Computed values

Q: What does r²SCAN+rVV10 give for Cs3 In1 Sb2 (space group Ibam)?
A: The net moment is 0.0 μB/atom.

Q: What does r2SCAN meta-GGA give for C2 Nd2 Re1 (space group Pnma)?
A: The plasma energy in r2SCAN is 2.42 eV, the resistivity at 300 K of a square wire 8 nm wide in r2SCAN is 74.3 μΩ cm, the phonon-limited resistivity at 77 K by Ziman's formula in r2SCAN is 11.42 μΩ cm, the Drude lifetime of the electrons at 300 K in r2SCAN is 12.5 fs, the rise of the phonon-limited resistivity with temperature at 300 K is 0.378 % per K and the ratio of the highest to the lowest resistivity by direction in r2SCAN is 2.35.

Task: estimate the r2SCAN meta-GGA result for As1 Ca1 Sc1 Se1 (space group R3m).
Answer: energy of formation -1.9 eV/atom

Task: estimate the r2SCAN meta-GGA result for the (110) facet of Cu2 In2 Pd5 (space group P4/mmm).
Answer: work function 4.5 eV

Q: What does r2SCAN meta-GGA give for Bi2 S3 (space group P2₁/m)?
A: The electronic permittivity by r2SCAN is 10.24.
In the lab, Bi2 S3 (orthorhombic, Pnma) shows an electronic permittivity of 10.9.

Task: estimate the r²SCAN+rVV10 result for In4 P2 Se1 Te2 (space group Imm2).
Answer: volume 30 Å³/atom

Q: What does r2SCAN meta-GGA give for Be2GeO4 (space group Pc)?
A: The energy of formation is -2.4 eV/atom.

Q: What does r²SCANh give for Al1 In2 P3 (space group P3m1) (remark: without LO-TO splitting)?
A: The top optical phonon is 439 cm-1.

Q: What does r²SCAN+U give for Mo1 O4 Ra1 (space group P2₁/c)?
A: The net moment is 0.0 μB/atom.

Task: estimate the r²SCAN+rVV10 result for Na2 S3 (space group Cm).
Answer: volume 22 Å³/atom

Task: estimate the Boltzmann equation in PET-MAD, on a structure that the potential relaxed and DFT didn't result for Al2 As3 Ga1 (space group I4̄m2) (temperature: 300).
Answer: mean lattice thermal conductivity at 300 K by the Boltzmann equation in a learned potential 40.79 W/(m K), lattice thermal conductivity in its best direction at 300 K by the Boltzmann equation in a learned potential 44.14 W/(m K), lattice thermal conductivity in its worst direction at 300 K by the Boltzmann equation in a learned potential 34.09 W/(m K), ratio of the best direction's lattice thermal conductivity to the worst's at 300 K by the Boltzmann equation in a learned potential 1.29, mean lattice thermal conductivity with one isotope of each element at 300 K by the Boltzmann equation in a learned potential 41.32 W/(m K) and mean width of the phonons, as a share of their frequency, at 300 K by the Boltzmann equation in a learned potential 0.37 %

Task: estimate the r2SCAN meta-GGA result for the (111) facet of Cd3 Mg1 (space group Pm3̄m).
Answer: surface energy 0.5 J/m2